{"compound": "orthorhombic Mg-Ni-In compound MgNiIn(100) slab", "space_group": "Pnma, no. 62", "system": "thickness t = 8.5 Å", "method": "DFT (LDA)", "remark": "doubtful: it includes the strain energy of another functional's geometry", "specific surface energy [J/m^2]": 1.4}
{"compound": "monoclinic lithium iron aluminum oxide LiFeAl2O6(010) slab", "space_group": "C2/m, no. 12", "system": "thickness t = 12.6 Å", "method": "PET-OMat-S+D3(BJ) (machine-learned potential)", "remark": "not the ground state", "specific surface energy [J/m^2]": 1.7}
{"compound": "Ca2Ni3O8", "space_group": "C2/m", "system": "(110) surface, 10.0 Å film", "method": "HSEsol", "remark": "doubtful: it includes the strain energy of another functional's geometry", "specific surface energy [J/m^2]": 1.3}
{"compound": "monoclinic potassium osmium bromide K2OsBr6(001) slab", "space_group": "C2/m, no. 12", "system": "thickness t = 5.9 Å", "method": "DFT-r2SCAN", "specific surface energy [J/m^2]": 0.1}
{"compound": "monoclinic aluminum oxide Al2O3(010) slab", "space_group": "P2_1/c, no. 14", "system": "thickness t = 6.0 Å", "method": "DFT-r2SCAN", "specific surface energy [J/m^2]": 1.2, "observed": "Al2O3 (phase not stated): mean surface energy 0.9 J/m²"}
{"compound": "Co", "space_group": "Fm-3m", "system": "(111) surface, 10.0 Å film", "method": "MEAM (force field)", "specific surface energy [J/m^2]": 2.1, "observed": "Co (Fm-3m): mean surface energy 2.282 J/m² (high temperature, near melting point)"}
{"compound": "rhombohedral La2PTe(11-20) slab", "space_group": "R3m, no. 160", "system": "thickness t = 12.7 Å", "method": "DFT-HSE06", "remark": "doubtful: it includes the strain energy of another functional's geometry", "specific surface energy [J/m^2]": 0.9}
{"compound": "hexagonal Co-Ni-Cu compound CoNiCu2(11-20) slab", "space_group": "P-6m2, no. 187", "system": "thickness t = 3.7 Å", "method": "HISS", "remark": "doubtful: it includes the strain energy of another functional's geometry", "specific surface energy [J/m^2]": 1.2}
{"compound": "rhombohedral Ni-Ag-Cu compound NiAgCu3(11-20) slab", "space_group": "R3m, no. 160", "system": "thickness t = 7.8 Å", "method": "EAM (force field)", "specific surface energy [J/m^2]": 1.4}
{"compound": "tetragonal hafnium chromium silicide Hf2CrSi2(100) slab", "space_group": "P4/mbm, no. 127", "system": "thickness t = 6.4 Å", "method": "DFT-PBEsol", "specific surface energy [J/m^2]": 2.7}
{"compound": "tetragonal strontium manganese carbide SrMn2C2(100) slab", "space_group": "I4/mmm, no. 139", "system": "thickness t = 5.3 Å", "method": "SevenNet-l3i5 (machine-learned potential)", "specific surface energy [J/m^2]": 1.6}
{"compound": "rhombohedral Pd(0001) slab", "space_group": "R-3m, no. 166", "system": "thickness t = 6.8 Å", "method": "PET-OMat-S (machine-learned potential)", "specific surface energy [J/m^2]": 1.2, "observed": "Pd (fcc, Fm-3m): mean surface energy 2.1 J/m²"}
{"compound": "tetragonal Ta-Rh compound Ta4Rh5(100) slab", "space_group": "I4/mmm, no. 139", "system": "thickness t = 12.6 Å", "method": "DFT-r2SCAN", "specific surface energy [J/m^2]": 2.8}
{"compound": "trigonal scandium aluminum silicide ScAl2Si2(0001) slab", "space_group": "P-3m1, no. 164", "system": "thickness t = 6.2 Å", "method": "HSE12", "remark": "doubtful: it includes the strain energy of another functional's geometry", "specific surface energy [J/m^2]": 1.0}
{"compound": "rhombohedral Ir-Co-Ag compound IrCo2Ag(11-20) slab", "space_group": "R-3m, no. 166", "system": "thickness t = 4.0 Å", "method": "DFT-PBEsol", "specific surface energy [J/m^2]": 2.3}
{"compound": "monoclinic In3BAs2Sb2(010) slab", "space_group": "Cm, no. 8", "system": "thickness t = 10.5 Å", "method": "DFT-r2SCAN", "specific surface energy [J/m^2]": 0.4}
{"compound": "tetragonal Sc-Ag-In compound Sc5Ag4In(110) slab", "space_group": "P4/mmm, no. 123", "system": "thickness t = 9.6 Å", "method": "DFT-PBEsol", "specific surface energy [J/m^2]": 1.3}
{"compound": "hexagonal manganese platinum germanide MnPtGe(11-20) slab", "space_group": "P-6m2, no. 187", "system": "thickness t = 8.5 Å", "method": "MS-B86bl", "remark": "doubtful: it includes the strain energy of another functional's geometry", "specific surface energy [J/m^2]": 1.4}
{"compound": "monoclinic Pd-In compound Pd2In(110) slab", "space_group": "C2/m, no. 12", "system": "thickness t = 14.7 Å", "method": "BLYP", "remark": "doubtful: it includes the strain energy of another functional's geometry", "specific surface energy [J/m^2]": 0.8}
{"compound": "V2MoSi", "space_group": "Ama2", "system": "(110) surface, 9.6 Å film", "method": "DFT-PBEsol", "specific surface energy [J/m^2]": 3.0}
{"compound": "monoclinic Zr2N2O(010) slab", "space_group": "C2/m, no. 12", "system": "thickness t = 8.5 Å", "method": "DFT-HSE06", "specific surface energy [J/m^2]": 1.3}
{"compound": "RuNbO4", "space_group": "P-421m", "system": "(100) surface, 4.8 Å film", "method": "SG4", "specific surface energy [J/m^2]": 1.4}
{"compound": "tetragonal Ni-Au-Sn compound Ni2AuSn(101) slab", "space_group": "I4/mmm, no. 139", "system": "thickness t = 4.4 Å", "method": "PET-OMat-S (machine-learned potential)", "specific surface energy [J/m^2]": 0.9}
{"compound": "CaTi2WO8", "space_group": "C2/m", "system": "(100) surface, 10.5 Å film", "method": "optB86b-vdW", "remark": "doubtful: it includes the strain energy of another functional's geometry", "specific surface energy [J/m^2]": 0.9}
{"compound": "rhombohedral ZnCd4S4Te(11-20) slab", "space_group": "R3m, no. 160", "system": "thickness t = 4.1 Å", "method": "PET-OMAD-S+D3(BJ) (machine-learned potential)", "specific surface energy [J/m^2]": 0.5}
{"compound": "tetragonal Sc-Hf-Cu compound ScHfCu(110) slab", "space_group": "I4mm, no. 107", "system": "thickness t = 11.1 Å", "method": "r2SCAN+SOC", "remark": "doubtful: it includes the strain energy of another functional's geometry", "specific surface energy [J/m^2]": 1.5}
{"compound": "hexagonal Mn-Co compound Mn3Co(0001) slab", "space_group": "P6_3/mmc, no. 194", "system": "thickness t = 5.8 Å", "method": "MEAM (force field)", "specific surface energy [J/m^2]": 1.5}
{"compound": "tetragonal Ca2AsH(100) slab", "space_group": "P4/nmm, no. 129", "system": "thickness t = 10.9 Å", "method": "SCAN+rVV10", "remark": "doubtful: it includes the strain energy of another functional's geometry", "specific surface energy [J/m^2]": 0.8}
{"compound": "ZrAu", "space_group": "P4/nmm", "system": "(001) surface, 12.6 Å film", "method": "DFT-PBEsol", "specific surface energy [J/m^2]": 2.3}
{"compound": "monoclinic La2Si2O7(110) slab", "space_group": "C2/m, no. 12", "system": "thickness t = 11.4 Å", "method": "DFT-r2SCAN", "specific surface energy [J/m^2]": 0.9}
{"compound": "monoclinic ordered Sc0.5Ga0.5N(010) slab", "space_group": "C2/m, no. 12", "system": "thickness t = 6.2 Å", "method": "DFT-r2SCAN", "remark": "doubtful: the cells may differ in a second way, such as a distortion that only some of them made, so their differences needn't come from the stated change", "specific surface energy [J/m^2]": 2.2}
{"compound": "Sc3RhNi2", "space_group": "P4/mmm", "system": "(110) surface, 8.9 Å film", "method": "DFT-r2SCAN", "specific surface energy [J/m^2]": 1.5}